First-principles data

Crystal; Space group; Case; Functional; Result
tetragonal intermetallic SrAuZn2Ga; #107; -; PET-OMat-S (machine-learned potential); "VRH shear modulus G 19.07 GPa; E_VRH 51.38 GPa; elastic constant C11 87.32 GPa; elastic constant C12 31.34 GPa; elastic constant C13 47.02 GPa; elastic constant C33 80.49 GPa"
hexagonal LiO; #194; relaxed from P63/mmc; DFT-PBEsol; "VRH shear modulus G 53.78 GPa; E_VRH 131.4 GPa; elastic constant C11 174.1 GPa; elastic constant C12 59.96 GPa; elastic constant C13 15.30 GPa"
trigonal Eu2H3F; #164; -; SevenNet-l3i5 (machine-learned potential); "VRH shear modulus G 17.32 GPa; E_VRH 47.14 GPa; elastic constant C11 96.97 GPa; elastic constant C12 68.08 GPa; elastic constant C13 33.69 GPa; elastic constant C33 68.06 GPa"
tetragonal CdSn2Se3 (cadmium tin selenide); #139; -; MACE-MPA-0 (machine-learned potential); "VRH shear modulus G 18.87 GPa; E_VRH 49.67 GPa; elastic constant C11 66.95 GPa; elastic constant C12 40.15 GPa; elastic constant C13 24.09 GPa; elastic constant C33 95.24 GPa"
orthorhombic intermetallic Nb3WMo3; #42; -; MACE-MPA-0 (machine-learned potential); "VRH shear modulus G 78.25 GPa; E_VRH 213.8 GPa; Voigt-Reuss-Hill Poisson ratio ν_VRH 0.366; longitudinal acoustic velocity (polycrystalline average) 5.903 km/s; vt (polycrystal) 2.713 km/s; Debye temperature derived from elastic moduli 355.8 K"
monoclinic intermetallic Sc2Hf2Pd9Pt3; #8; -; PET-OMat-S (machine-learned potential); "VRH shear modulus G 76.98 GPa; E_VRH 200.8 GPa; energy difference ΔE with respect to the I4/mmm ordered configuration 0.435 meV atom⁻¹; Voigt-Reuss-Hill Poisson ratio ν_VRH 0.304; longitudinal acoustic velocity (polycrystalline average) 4.617 km/s; vt (polycrystal) 2.450 km/s"
tetragonal Ca3SnSe4 (calcium tin selenide); #123; -; vdW-DF-cx; "VRH shear modulus G 31.85 GPa; E_VRH 79.29 GPa; elastic constant C11 95.96 GPa; elastic constant C12 44.87 GPa; elastic constant C13 15.57 GPa"
trigonal Ga2Al2SbAs3; #156; -; DFT-PBEsol; "VRH shear modulus G 34.23 GPa; E_VRH 87.00 GPa; elastic constant C11 111.8 GPa; elastic constant C12 44.34 GPa; elastic constant C13 30.61 GPa; elastic constant C33 135.2 GPa"
tetragonal intermetallic NiCu7; #139; -; MACE-MPA-0 (machine-learned potential); "VRH shear modulus G 51.17 GPa; E_VRH 136.6 GPa; elastic constant C11 167.7 GPa; elastic constant C12 122.1 GPa; elastic constant C13 121.5 GPa; elastic constant C33 171.2 GPa"
tetragonal intermetallic CoPtNi2Cu4; #107; -; PET-OMat-S (machine-learned potential); "VRH shear modulus G 61.48 GPa; E_VRH 165.1 GPa; elastic constant C11 221.9 GPa; elastic constant C12 155.9 GPa; elastic constant C13 151.9 GPa; elastic constant C33 210.1 GPa"
orthorhombic intermetallic YHfPt6; #38; -; MACE-MPA-0 (machine-learned potential); "VRH shear modulus G 91.33 GPa; E_VRH 240.3 GPa; highest Gamma-point phonon wavenumber of the calculated cell 199.8 1/cm; energy difference ΔE with respect to the P4/mmm ordered configuration 7.576 meV atom⁻¹; Voigt-Reuss-Hill Poisson ratio ν_VRH 0.315; longitudinal acoustic velocity (polycrystalline average) 4.394 km/s"
cubic Ba3SnO5 (barium tin oxide); #215; same cell size and shape as Ba3GeO5; MACE-MPA-0 (machine-learned potential); "VRH shear modulus G 19.82 GPa; E_VRH 55.32 GPa; elastic constant C11 103.0 GPa; elastic constant C12 81.08 GPa; elastic constant C44 29.45 GPa; Voigt-Reuss-Hill Poisson ratio ν_VRH 0.396"